| Crystal | Case | Method | Remark | Energy of the heaped or upright form less the flat-lying form [eV] |
|---|---|---|---|---|
| Co_4 on clean Si(100)-p(2×2) with buckled dimers | no chemical reaction with the support | PBEsol | the same calculation in r2SCAN+rVV10 missed its lab check; an atom lies within the surface; may include a change of the surface itself; rests on an intact structure that is metastable against reacting with the surface; its magnetic state differs between methods; the flat form isn't level | 1.80 |
| 5-atom molybdenum cluster supported on monolayer PtSe2 in the 1T phase | no chemical reaction with the support | PBEsol | the same calculation in r2SCAN+rVV10 missed its lab check; rests on an intact structure that is metastable against reacting with the surface; the flat form isn't level | -1.12 |
| cluster of 6 Ag atoms on the bare ZrN(100) surface | no chemical reaction with the support | PBEsol | the same calculation in r2SCAN+rVV10 missed its lab check; a larger cell may hold a lower, longer shape | 0.29 |
| cluster of 6 Ru atoms on the bare RuO2(110) surface | no chemical reaction with the support | r2SCAN+rVV10 | this method missed its lab check; the slab's magnetism may be an artefact | -0.69 |
| W4 adsorbed on NH2-terminated α-cristobalite SiO2(101) with 4.9 groups per nm² | no chemical reaction with the support | HSE06+D3(BJ)//r2SCAN+rVV10 | the same calculation in r2SCAN+rVV10 missed its lab check; may include a change of the surface itself; rests on an intact structure that is metastable against reacting with the surface; the surface is metastable, as it has a lower form; the flat form isn't level | 0.62 |
| Ir ad-cluster of 6 atoms on Ru(0001) | no chemical reaction with the support | RPBE | the same calculation in r2SCAN+rVV10 missed its lab check; a larger cell may hold a lower, longer shape | 1.50 |
| Ag ad-cluster of 5 atoms on Cu(100) | no chemical reaction with the support | PBEsol | the same calculation in r2SCAN+rVV10 missed its lab check; a larger cell may hold a lower, longer shape | 0.64 |
| cluster of 6 Cu atoms on a MoTe2 monolayer | no chemical reaction with the support | PBEsol | the same calculation in r2SCAN+rVV10 missed its lab check | -0.20 |
| 3-atom Cu cluster on bare hexagonal La2O3(0001) | no chemical reaction with the support | PBEsol | the same calculation in r2SCAN+rVV10 missed its lab check | 0.39 |
| 3-atom Ag cluster on bare W-terminated WC(0001) | no chemical reaction with the support | PBEsol | the same calculation in r2SCAN+rVV10 missed its lab check | 1.05 |
| 4-atom aluminum nucleus on the clean α-Al2O3(0001) surface | no chemical reaction with the support | rev-vdW-DF2 | the same calculation in r2SCAN+rVV10 missed its lab check; the flat form isn't level | -0.50 |
| cluster of 4 Fe atoms on the bare TiN(100) surface | no chemical reaction with the support | r2SCAN+rVV10 | this method missed its lab check; the heaped form may be barely stable, or a saddle; its magnetic state differs between methods | 1.33 |
| a 3-atom Ag cluster on bare β-Si3N4(0001) | unreacted with the surface | r2SCAN+rVV10 | this method missed its lab check; the surface is metastable, as it has a lower form; the flat form isn't level | 1.26 |
| Ir2/MoS2 monolayer, freestanding, with 1 in 16 top S atoms vacant | no chemical reaction with the support | r2SCAN+rVV10 | this method missed its lab check; only one of the forms has an atom in the vacancy | 3.04 |
| cluster of 6 Au atoms on a WSe2 monolayer | no chemical reaction with the support | PBEsol | the same calculation in r2SCAN+rVV10 missed its lab check; the flat form isn't level | -0.20 |
| a 3-atom Ag cluster on Al(111) | unreacted with the surface | r2SCAN+rVV10 | this method missed its lab check | 0.89 |